| compound | symmetry | functional | mean distance from O to its 4 nearest neighbours [Å] | mean distance from S to its 4 nearest neighbours [Å] |
|---|---|---|---|---|
| Mg2CdZnS2O2 | Pm | DFT-PBEsol | 2.061 | 2.421 |